Calculated properties

According to SevenNet-0 (machine-learned potential), RuNiRh (I4mm) has a lowest zone-center optical phonon frequency (negative if imaginary) of 100.0 cm^-1. Experiment gives HgTe (F-43m) a formation enthalpy of -7.6 kcal/mol (298 K). At the MACE-MPA-0 (machine-learned potential) level, HgTe (P42/mnm) shows a formation energy from the elements of -0.15 eV/atom. At the DFT-LDA level, Cd2SSe (P-4m2) (+4.5% (110) biaxial strain) shows a volume of 25.7 A^3/atom. According to GGA-PBEsol, Cd2HgSeTe2 (Imm2) has an incompressibility of 44 GPa. At the r²SCAN+rVV10 level, CuMn2InS4 (I-42m) shows a magnetization M of 0.00 Bohr magnetons per atom. According to PET-OMat-S (machine-learned potential), InGeGaTe3 (I4mm) (+1% (100) biaxial strain) has a volume of 29.2 A^3/atom. At the HSE06 hybrid DFT level, YScCu2Si2 (Imm2) shows a calculated electronic band gap of 0.00 eV. According to SevenNet-0 (machine-learned potential), Zr3CN (R32) has a formation energy from the elements of -1.08 eV/atom.